Calculated properties

## NaBi (P4/mmm)
r2SCAN+rVV10 results
remark: doubtful: it includes the strain energy of another functional's geometry
energy of formation: -0.37 eV per atom
experiment: formation enthalpy -15.6 kcal/mol (298 K)

## GaAlS3 (C2/m), (001)-oriented surface, 13.8 Å film
HSE06@PBE results
ionization potential: 7.18 eV

## InSn (Pm-3m)
MS2 results
remark: doubtful
density of states within about 0.4 eV of the Fermi level: 0.532 states/eV per atom
energy of mixing from In and Sn in the Im-3m structure: 8.521 meV/atom

## Mg3Li2Au (P-3m1), (10-10)-oriented surface, 12.0 Å film
PBEsol results
density of states within about 0.2 eV of the Fermi level: 0.416 states/eV per atom